With CHGNet 0.3.0+D3(BJ) (machine-learned potential), we obtain for C₁₇H₁₃F₃O₅S in P1̄ (1 GPa) (remark: without LO-TO splitting) a highest zone-center phonon of 3178 cm-1.
With Tersoff (force field), we obtain for GeSi₅ in P3̄m1 (remark: without LO-TO splitting) a highest zone-center phonon of 528 cm-1.
With r²SCAN, we obtain for RbVN2 in Fd-3m (remark: without LO-TO splitting) a highest zone-center phonon of 1070 cm-1.
Calculations on PdCuZn₄ in C2/m with PBEsol (remark: without LO-TO splitting) yield a highest zone-center phonon of 213 cm-1.
With PBEsol, we obtain for B4P3As in P3m1 (remark: without LO-TO splitting) a highest zone-center phonon of 786 cm-1.
Calculations on SrSi₄O₉ in P6̄c2 with rigid-ion Morse (force field) (remark: without LO-TO splitting) yield a highest zone-center phonon of 1052 cm-1.
With PET-OMat-S (machine-learned potential), we obtain for Hf₃Nb in Cmcm (remark: without LO-TO splitting) a highest zone-center phonon of 164 cm-1.
With r²SCAN, we obtain for Hf₂FeIr₂CoGa₂ in P4̄m2 (remark: doubtful; without LO-TO splitting) a highest zone-center phonon of 217 cm-1.